| compound | space group | theory | result |
|---|---|---|---|
| RbZn(HSeO3)2Cl | P2/c | r²SCAN | average Rb vibrational frequency ωav 77 cm-1; average Zn vibrational frequency ωav 166 cm-1; average H vibrational frequency ωav 1617 cm-1; average Se vibrational frequency ωav 243 cm-1; average Cl vibrational frequency ωav 136 cm-1; average O vibrational frequency ωav 428 cm-1 |
| CdIn4As4Se | R3m | r²SCAN+rVV10 | average Cd vibrational frequency ωav 97 cm-1; average In vibrational frequency ωav 122 cm-1; average As vibrational frequency ωav 172 cm-1; average Se vibrational frequency ωav 144 cm-1 |